DFT results

We ran r2SCAN meta-GGA on ScPtP (space group No. 11) and found that its first-neighbor distance r(Pt–P) is 2.39 Å and its first-neighbor distance r(Sc–P) is 2.65 Å.
When Ba$_2$Mg$_5$Zn$_{12}$ (space group No. 166) is calculated with r2SCAN meta-GGA, the d$_{NN}$(Zn–Zn) is 2.63 Å, the first-neighbor distance r(Mg–Zn) is 2.76 Å, the d$_{NN}$(Mg–Mg) is 2.84 Å and the first-neighbor distance r(Ba–Zn) is 3.44 Å.
We ran r2SCAN meta-GGA on HfZr$_2$Ni$_3$PdAs$_4$ (space group No. 6) and found that its first-neighbor distance r(Ni–As) is 2.35 Å, its first-neighbor distance r(Pd–As) is 2.52 Å, its first-neighbor distance r(Zr–As) is 2.62 Å and its first-neighbor distance r(Hf–As) is 2.73 Å.
When Sr$_2$N$_2$Cl (space group No. 15) is calculated with r2SCAN meta-GGA, the d$_{NN}$(N–N) is 1.32 Å, the first-neighbor distance r(Sr–N) is 2.37 Å and the first-neighbor distance r(Sr–Cl) is 3.06 Å.